Simulation summary

transition-state theory on rev-vdW-DF2//r2SCAN+rVV10 predicts that the reaction OH* + FC6H4NH2 → C6H5FN* + H2O on non-crystalline HfO2 with 6.7 surface OH groups per square nanometer (surface cell area 1.19 nm², p = 10 Pa) (remark: this method missed its lab check on sticking probabilities; a lower path may exist; one patch of a glass that a learned potential made) has a log10(r_net / s⁻¹) per site at 150 °C, competing reactions neglected of -4.3, a log10(r_net / s⁻¹) per site at 250 °C, competing reactions neglected of -2.9, a log10(r_net / s⁻¹) per site at 350 °C, competing reactions neglected of -2.0 and a log10(r_net / s⁻¹) per site at 450 °C, competing reactions neglected of -1.3.

transition-state theory on ωB97M-V//r2SCAN+rVV10 predicts that the reaction [C4H10N]H* + HfCp(NMe2)3 → [C4H10N]Hf(C5H5)(NMe2)2* + HNMe2 (HfCp(NMe2)3 = (cyclopentadienyl)tris(dimethylamido)hafnium) at a full inhibitor layer of butylamine (bound by BuNH2 → C4H11N*; 1.7 per nm²), less one molecule per cell, on amorphous Si3N4 with 4.3 NH2 and 4.3 NH per nm² (1.16 nm² cell, gas at 10 Pa) (remark: not checked against measurements; its edge-sharing tetrahedra may be unusually reactive; one patch of a glass that a learned potential made; the slab has a lower form; with estimated vibrations) has a log10(r_net / s⁻¹) per site at 150 °C, competing reactions neglected of 2.8, a log10(r_net / s⁻¹) per site at 250 °C, competing reactions neglected of 1.7 and a log10(r_net / s⁻¹) per site at 350 °C, competing reactions neglected of 0.9.

transition-state theory on optB88-vdW//r2SCAN+rVV10 gives the reaction MoO2Cl2 → MoO2Cl* + Cl* at a full inhibitor layer of butanal (bound by butanal → C4H7O* + ½ H2; 5.9 per nm²), less one molecule per cell, on clean Mo(110) (surface cell area 1.54 nm², p = 10 Pa) (remark: not checked against measurements; from a constrained structure, not a true saddle; the adsorbed precursor is ionized, so this holds only at about one per cell; the product can fall back, so it assumes a further step that takes 1 s; the top may be a constrained point on the way into the layer; with estimated vibrations) a log10(r_net / s⁻¹) per site at 250 °C, competing reactions neglected of -4.1, a log10(r_net / s⁻¹) per site at 400 °C, competing reactions neglected of -6.4 and a log10(r_net / s⁻¹) per site at 550 °C, competing reactions neglected of -7.8.

transition-state theory on rev-vdW-DF2//r2SCAN+rVV10 predicts that the reaction Hf(NMe2)4 → C8H23HfN4* + H* (by C-H scission; Hf(NMe2)4 = tetrakis(dimethylamido)hafnium) at a full inhibitor layer of acetylacetone (enol) (bound by Hacac → C5H7O2* + ½ H2; 2.5 per nm²), less one molecule per cell, on bare Ru(0001) (1.57 nm² cell, gas at 10 Pa) (remark: not checked against measurements; assumes that the H is carried off; with estimated vibrations) has a log10(r_net / s⁻¹) per site at 150 °C, competing reactions neglected of -2.6, a log10(r_net / s⁻¹) per site at 250 °C, competing reactions neglected of -3.4 and a log10(r_net / s⁻¹) per site at 350 °C, competing reactions neglected of -3.9.

transition-state theory on ωB97M-V//r2SCAN+rVV10 gives the reaction O-[C4H12NSi]* + Hf(NEtMe)4 → O-Hf(NEtMe)3* + [C4H12NSi]NEtMe (Hf(NEtMe)4 = tetrakis(ethylmethylamido)hafnium) at a full inhibitor layer of bis(dimethylamino)dimethylsilane (bound by SiMe2(NMe2)2 + H* → SiC4H12N* + C2H7N; 2.1 per nm²) on non-crystalline SiO2 with 4.1 surface OH groups per square nanometer (surface cell area 1.45 nm², p = 10 Pa) (remark: not checked against measurements; an unconfirmed saddle; one patch of a glass that a learned potential made; the separated products may be too high; the slab has a lower form; with estimated vibrations) a log10(r_net / s⁻¹) per site at 150 °C, competing reactions neglected of -24.4, a log10(r_net / s⁻¹) per site at 250 °C, competing reactions neglected of -21.3 and a log10(r_net / s⁻¹) per site at 350 °C, competing reactions neglected of -19.1.

transition-state theory on rev-vdW-DF2//r2SCAN+rVV10 predicts that the reaction [C2H3O2]* + AlMe3 → Me* + [C2H3O2]AlMe2* (AlMe3 = trimethylaluminium) at a full inhibitor layer of acetic acid (bound by AcOH + OH* → C2H3O2* + H2O; 5.4 per nm²), less one molecule per cell, on non-crystalline Al2O3 with 7.2 surface OH groups per square nanometer (surface cell area 1.11 nm², p = 10 Pa) (remark: not checked against measurements; a chelated product may be lower; one patch of a glass that a learned potential made; other bonds change too; the product can fall back, so it assumes a further step that takes 1 s; the reference layer relaxed to a lower form; the slab has a lower form; with estimated vibrations) has a log10(r_net / s⁻¹) per site at 150 °C, competing reactions neglected of -12.6, a log10(r_net / s⁻¹) per site at 250 °C, competing reactions neglected of -13.1 and a log10(r_net / s⁻¹) per site at 350 °C, competing reactions neglected of -13.5.

transition-state theory on rev-vdW-DF2//r2SCAN+rVV10 gives the reaction [S]* + Hf(NMe2)4 → NMe2* + [S]Hf(NMe2)3 (Hf(NMe2)4 = tetrakis(dimethylamido)hafnium) at a full inhibitor layer of butanethiol (bound by BuSH → C4H9* + S* + ½ H2; 2.7 per nm²), less one molecule per cell, on clean W(110) (surface cell area 1.48 nm², p = 10 Pa) (remark: not checked against measurements; no saddle was found; the products lie above the transition state; with estimated vibrations) a log10(r_net / s⁻¹) per site at 150 °C, competing reactions neglected of -34.5, a log10(r_net / s⁻¹) per site at 250 °C, competing reactions neglected of -27.4 and a log10(r_net / s⁻¹) per site at 350 °C, competing reactions neglected of -22.6.

transition-state theory on r2SCAN+rVV10 gives the reaction [C6H5S]* + Ru(EtCp)2 → EtCp* + [C6H5S]Ru(EtCp) (Ru(EtCp)2 = bis(ethylcyclopentadienyl)ruthenium) at a full inhibitor layer of benzenethiol (bound by PhSH → C6H5S* + ½ H2; 5.4 per nm²), less one molecule per cell, on clean Cu(111) (surface cell area 1.48 nm², p = 10 Pa) (remark: not checked against measurements; a higher saddle may lie on the way; an inhibitor lifts off the surface, over an unknown barrier; from a constrained structure, not a true saddle; the separated products may be too high; with estimated vibrations) a log10(r_net / s⁻¹) per site at 150 °C, competing reactions neglected of -31.4, a log10(r_net / s⁻¹) per site at 250 °C, competing reactions neglected of -25.5 and a log10(r_net / s⁻¹) per site at 350 °C, competing reactions neglected of -21.5.

transition-state theory on optB88-vdW//r2SCAN+rVV10 gives the reaction O-H* + Zr(NMe2)4 → O-Zr(NMe2)3* + HNMe2 (Zr(NMe2)4 = tetrakis(dimethylamido)zirconium) at a full inhibitor layer of bis(dimethylamino)dimethylsilane (bound by SiMe2(NMe2)2 + H* → SiC4H12N* + C2H7N; 2.3 per nm²), less one molecule per cell, on hydroxylated (-111) surface of monoclinic ZrO2, with 4.5 bridging OH groups per nm² (surface cell area 1.33 nm², p = 10 Pa) (remark: not checked against measurements; with estimated vibrations) a log10(r_net / s⁻¹) per site at 150 °C, competing reactions neglected of 4.2, a log10(r_net / s⁻¹) per site at 250 °C, competing reactions neglected of 4.1 and a log10(r_net / s⁻¹) per site at 350 °C, competing reactions neglected of 3.6.

transition-state theory on r2SCAN+rVV10 gives the reaction Mo(NtBu)2(NMe2)2 → Mo(NtBu)2(NMe2)* + NMe2* (Mo(NtBu)2(NMe2)2 = bis(tert-butylimido)bis(dimethylamido)molybdenum) at a full inhibitor layer of bis(dimethylamino)dimethylsilane (bound by SiMe2(NMe2)2 → SiC4H12N* + C2H6N*; 1.1 per nm²), less one molecule per cell, on clean TiN(100) surface (surface cell area 1.78 nm², p = 10 Pa) (remark: not checked against measurements; an unconfirmed saddle; with estimated vibrations) a log10(r_net / s⁻¹) per site at 150 °C, competing reactions neglected of -7.7, a log10(r_net / s⁻¹) per site at 250 °C, competing reactions neglected of -3.7 and a log10(r_net / s⁻¹) per site at 350 °C, competing reactions neglected of -1.0.

transition-state theory on rev-vdW-DF2//r2SCAN+rVV10 predicts that the reaction Ru(tmm)(CO)3 → Ru(tmm)(CO)2* + CO (Ru(tmm)(CO)3 = tricarbonyl(trimethylenemethane)ruthenium) at a full inhibitor layer of bis(dimethylamino)dimethylsilane (bound by SiMe2(NMe2)2 + H* → SiC4H12N* + C2H7N; 2.0 per nm²) on non-crystalline TiO2 with 4.1 surface OH groups per square nanometer (surface cell area 1.46 nm², p = 10 Pa) (remark: not checked against measurements; one patch of a glass that a learned potential made; with estimated vibrations) has a log10(r_net / s⁻¹) per site at 150 °C, competing reactions neglected of -19.4, a log10(r_net / s⁻¹) per site at 250 °C, competing reactions neglected of -15.9 and a log10(r_net / s⁻¹) per site at 350 °C, competing reactions neglected of -13.4.

transition-state theory on HSE06-D3(BJ)//r2SCAN+rVV10 gives the reaction Si-H* + PH2(tBu) → Si-PH(tBu)* + H2 (PH2(tBu) = (tert-butyl)phosphine) on Si(110):H with one Si–H bond per top-layer atom (surface cell area 1.25 nm², p = 10 Pa) (remark: r2SCAN+rVV10 missed its lab check on sticking probabilities; with estimated vibrations) a log10(r_net / s⁻¹) per site at 150 °C, competing reactions neglected of -17.9, a log10(r_net / s⁻¹) per site at 250 °C, competing reactions neglected of -14.4, a log10(r_net / s⁻¹) per site at 350 °C, competing reactions neglected of -12.0 and a log10(r_net / s⁻¹) per site at 450 °C, competing reactions neglected of -10.3.